Simulation summary

HSE06 gives a neutral O vacancy (V$_\text{O}$) (6-fold site) in Ba$_2$PbRuO$_6$ (I4/m) (calculated in a cell of 30 atoms) a M$_{tot}$ per cell of 9.058 Bohr magnetons and a maximum local spin moment of 1.875 Bohr magnetons.

r2SCAN gives a vanadium-for-Sn substitution in chalcopyrite ZnSnP$_2$ (I$\bar{4}$2d) (on 1 of 8 sublattice sites) a M$_{tot}$ per cell of 1 Bohr magnetons and a maximum local spin moment of 1.140 Bohr magnetons.

vdW-DF-C09 gives a Sb-for-Te substitution (Sb$_\text{Te}$) (site 3 of 5) in ordered WSe$_{0.75}$Te$_{1.25}$ (P3m1) (on 1 of 15 sublattice sites) (remark: doubtful) a M$_{tot}$ per cell of 0.329 Bohr magnetons and a maximum local spin moment of 0.070 Bohr magnetons.

r2SCAN gives a neutral Zn vacancy (V$_\text{Zn}$) (next to 2 Se and 2 Te) in Cd$_4$Zn$_2$Se$_5$Te (Cm) (calculated in a cell of 36 atoms) (remark: doubtful: the moment doesn't fit the electron count, so bands are partly filled on this k-mesh) a M$_{tot}$ per cell of 0.888 Bohr magnetons and a maximum local spin moment of 0.155 Bohr magnetons.

r2SCAN+rVV10 gives a Mn-for-Si substitution (Mn$_\text{Si}$) in akimotoite (MgSiO$_3$) (on 1 of 8 sublattice sites) a M$_{tot}$ per cell of 3 Bohr magnetons and a maximum local spin moment of 2.607 Bohr magnetons.

PBEsol predicts that a neutral P-on-Al antisite (next to 1 P and 3 Sb) in Al5P2AsSb2 (Cm) (30-atom cell) (remark: doubtful) has a M$_{tot}$ per cell of 0.118 Bohr magnetons and a maximum local spin moment of 0.018 Bohr magnetons.

HSE06 predicts that a vanadium-for-Ga substitution in zincblende GaP (F$\bar{4}$3m) (on 1 of 27 sublattice sites) has a M$_{tot}$ per cell of 2 Bohr magnetons and a maximum local spin moment of 1.825 Bohr magnetons.

BLYP predicts that Ag substituting for Si in beta-Y2Si2O7 (C2/m) (1 in 6) has a M$_{tot}$ per cell of 1 Bohr magnetons and a maximum local spin moment of 0.251 Bohr magnetons.

HSE06 gives a neutral Mn vacancy (V$_\text{Mn}$) in MnHgSe$_2$ (P6$_3$/mmc) (calculated in a cell of 32 atoms) a M$_{tot}$ per cell of 18.14 Bohr magnetons and a maximum local spin moment of 3.791 Bohr magnetons.

PBEsol gives a Ti-for-Sc substitution (Ti$_\text{Sc}$) in pyrochlore Sc$_2$Mn$_2$O$_7$ (on 1 of 8 sublattice sites) (remark: doubtful: the cell isn't fully relaxed) a M$_{tot}$ per cell of 23.11 Bohr magnetons and a maximum local spin moment of 2.491 Bohr magnetons.

optPBE-vdW predicts that an Al-for-Ge substitution (Al$_\text{Ge}$) (site 2 of 2) in Co$_2$Ge$_3$O$_8$ (C2/m) (on 1 of 6 sublattice sites) has a M$_{tot}$ per cell of 13 Bohr magnetons and a maximum local spin moment of 2.680 Bohr magnetons.

r2SCAN gives a neutral As vacancy in Ga3P2As (P63mc) (36-atom cell) (remark: doubtful: the moment doesn't fit the electron count, so bands are partly filled on this k-mesh) a M$_{tot}$ per cell of 0.875 Bohr magnetons and a maximum local spin moment of 0.101 Bohr magnetons.

r2SCAN predicts that a neutral Ca vacancy (V$_\text{Ca}$) in CaGa$_2$O$_4$ (Fd$\bar{3}$m) (calculated in a cell of 28 atoms) has a M$_{tot}$ per cell of 2 Bohr magnetons and a maximum local spin moment of 0.478 Bohr magnetons.

PBEsol predicts that a Pb-for-Al substitution (Pb$_\text{Al}$) (site 1 of 2) in ordered In$_{0.6}$Al$_{0.4}$P (Cm) (on 1 of 6 sublattice sites) (remark: doubtful) has a M$_{tot}$ per cell of 0.250 Bohr magnetons and a maximum local spin moment of 0.027 Bohr magnetons.

LDA gives a neutral In vacancy (V$_\text{In}$) (site 3 of 4) in ordered In$_2$S$_{1.5}$Se$_{1.5}$ (Cm) (calculated in a cell of 30 atoms) a M$_{tot}$ per cell of 1 Bohr magnetons and a maximum local spin moment of 0.444 Bohr magnetons.

r2SCAN gives a neutral Al vacancy (V$_\text{Al}$) (site 2 of 7) in Al$_7$As$_2$Sb$_5$ (Cm) (calculated in a cell of 42 atoms) (remark: doubtful: the moment doesn't fit the electron count, so bands are partly filled on this k-mesh) a M$_{tot}$ per cell of 1.263 Bohr magnetons and a maximum local spin moment of 0.220 Bohr magnetons.